Simulation summary

At the RPBE level, Al self-diffusion along the Σ13 (510)[001] symmetric tilt grain boundary in fcc Al (remark: the same calculation in r2SCAN missed its lab check) shows an Evf of Al of 0.23 eV and a self-interstitial formation energy in Al of 0.15 eV.